DFT results

DFT-r2SCAN gives MgRh2Zn2Ga2 [R-3m] a nearest-neighbour bond length d(Rh–Ga) of 2.48 angstrom, a nearest-neighbour bond length d(Rh–Zn) of 2.58 angstrom and a nearest-neighbour bond length d(Mg–Zn) of 2.74 angstrom.
DFT-r2SCAN predicts that Cs2HPO4·2H2O [P2_1/c] has a nearest-neighbour bond length d(H–O) of 0.98 angstrom, a nearest-neighbour bond length d(P–O) of 1.53 angstrom and a nearest-neighbour bond length d(Cs–O) of 3.02 angstrom.
r2SCAN+rVV10 predicts that KIF [I4/mmm] has a nearest-neighbour bond length d(K–F) of 2.55 angstrom and a nearest-neighbour bond length d(I–F) of 2.61 angstrom.
DFT-r2SCAN gives NaCu3MnS4 [P-43m] a nearest-neighbour bond length d(Mn–S) of 2.22 angstrom, a nearest-neighbour bond length d(Cu–S) of 2.35 angstrom and a nearest-neighbour bond length d(Na–S) of 2.61 angstrom.
r2SCAN+rVV10 gives La4Te2SeS [P2/m] a nearest-neighbour bond length d(La–S) of 2.93 angstrom, a nearest-neighbour bond length d(La–Se) of 3.01 angstrom and a nearest-neighbour bond length d(La–Te) of 3.23 angstrom.
r2SCAN+rVV10 predicts that NaSCN·2H2O [P-1] has a nearest-neighbour bond length d(O–H) of 0.97 angstrom, a nearest-neighbour bond length d(C–N) of 1.18 angstrom, a nearest-neighbour bond length d(C–S) of 1.63 angstrom and a nearest-neighbour bond length d(Na–O) of 2.36 angstrom.
r2SCAN+rVV10 predicts that Rb2AgGdCl6 [Fm-3m] has a nearest-neighbour bond length d(Gd–Cl) of 2.64 angstrom, a nearest-neighbour bond length d(Ag–Cl) of 2.67 angstrom and a nearest-neighbour bond length d(Rb–Cl) of 3.75 angstrom.
DFT-r2SCAN predicts that HfTiIr2Cu2Ga2 [P-4m2] has a nearest-neighbour bond length d(Cu–Ga) of 2.60 angstrom, a nearest-neighbour bond length d(Ti–Cu) of 2.60 angstrom, a nearest-neighbour bond length d(Ir–Ga) of 2.62 angstrom, a nearest-neighbour bond length d(Ti–Ir) of 2.62 angstrom and a nearest-neighbour bond length d(Hf–Ir) of 2.72 angstrom.